HSE06+SOC predicts that NbSe2Br2 (C2/m, no. 12) has a computed widest gap near the Fermi level of 1.817 eV and a computed gap between filled and empty levels of 1.817 eV.

HSE06 predicts that a Li-on-Cd substitution (LiCd) in Ba2CdSb2 (Ibam, no. 72) (with 10% lithium) has a computed widest gap near the Fermi level of 0.787 eV and a computed gap between filled and empty levels of 0.000 eV.